Calculated properties

Ge₄SiC₃ [P3m1], 1.5 GPa
functional: DFT (PBE)
computed band gap: 0.00 eV